gaseous Ti(SiMe3)(OMe)3⁺, doublet, rearranged, cation of: trimethoxo(trimethylsilyl)titanium
functional: ωB97X-D3(BJ)
r(Ti-Si): 3.020 Å
minimum Ti-O distance: 1.769 Å